Calculated properties

DFT (PBEsol) run on orthorhombic Cs3LiPd2H4 (Amm2, no. 38) finished: electron effective mass m* = 0.33 m0
DFT-LDA run on AgTlBr2Cl2 (Cm) finished: electron effective mass m* = 0.61 m0
DFT-LDA run on rhombohedral BaGa2PbO6 (R-3, no. 148) finished: electron effective mass m* = 0.37 m0
TPSS run on trigonal SrZrTeO6 (P312, no. 149), at 3 gigapascals finished: electron effective mass m* = 0.58 m0
hybrid DFT (HSE06) run on tetragonal Cs3TaSe4 (I-42m, no. 121) finished: electron effective mass m* = 0.85 m0
PBEsol+D3 run on monoclinic C10H6Tl2F4N4 (C2/m, no. 12) finished: electron effective mass m* = 2.93 m0
SCAN+rVV10 run on monoclinic Cu4Hf2Te5S (Cm, no. 8) finished: electron effective mass m* = 1.29 m0
DFT (PBEsol) run on monoclinic CaPb3Ge2O8 (C2, no. 5) finished: electron effective mass m* = 1.26 m0
DFT (PBEsol) run on YLu2TaO7 (Cmcm), +2.25% biaxial strain in the (001) plane, other dimensions held finished: electron effective mass m* = 1.08 m0
rVV10 run on orthorhombic bromosilane (Cmc21, no. 36) finished: electron effective mass m* = 0.58 m0
DFT (PBEsol) run on monoclinic Hg3HfSe2Br6 (P21/c, no. 14), [100], [010] shear strain component = +2.25% (remark: doubtful) finished: electron effective mass m* = 0.40 m0
DFT (r2SCAN) run on trigonal BaBiSbO6 (P312, no. 149) finished: electron effective mass m* = 0.51 m0
rVV10 run on triclinic C8H14O4 (P1, no. 1), (010)-plane biaxial strain: +1% (remark: doubtful) finished: electron effective mass m* = 6.11 m0
DFT-LDA run on Cs2Tl3I2Br3 (C2/m) finished: electron effective mass m* = 0.72 m0
TM run on trigonal KIrS2 (P-3m1, no. 164) finished: electron effective mass m* = 0.44 m0
DFT (r2SCAN) run on rhombohedral Cd5S4Se (R3m, no. 160), (0001)-plane biaxial strain: +0.5% finished: electron effective mass m* = 0.14 m0